{"formula": "C20H20Cl2CoN4O10", "sg": "#2", "xc": "r²SCAN+rVV10", "average QTAIM atomic volume of N [Å³]": 14.0, "average QTAIM atomic volume of H [Å³]": 5.2, "average QTAIM atomic volume of Co [Å³]": 9.3, "average QTAIM atomic volume of C [Å³]": 10.4, "average QTAIM atomic volume of O [Å³]": 16.4, "average QTAIM atomic volume of Cl [Å³]": 5.5}
{"formula": "Sr8PtN4", "sg": "R-3m", "xc": "r²SCAN+rVV10", "average QTAIM atomic volume of Sr [Å³]": 26.6, "average QTAIM atomic volume of Pt [Å³]": 54.7, "average QTAIM atomic volume of N [Å³]": 22.0}
{"formula": "Cs3Li2PuBr8 (cesium lithium plutonium bromide)", "sg": "#164", "xc": "r²SCAN+U", "average QTAIM atomic volume of Cs [Å³]": 42.5, "average QTAIM atomic volume of Li [Å³]": 3.9, "average QTAIM atomic volume of Pu [Å³]": 21.0, "average QTAIM atomic volume of Br [Å³]": 46.7}
{"formula": "Sc4Mn2Ga3C3 (scandium manganese gallium carbide)", "sg": "#15", "xc": "r2SCAN meta-GGA", "average QTAIM atomic volume of Sc [Å³]": 10.4, "average QTAIM atomic volume of Mn [Å³]": 11.5, "average QTAIM atomic volume of Ga [Å³]": 23.0, "average QTAIM atomic volume of C [Å³]": 14.0}